Within SevenNet-l3i5+D3(BJ) (machine-learned potential), ZrSOI2 in P-1 is found to have a bulk modulus B of 19 GPa.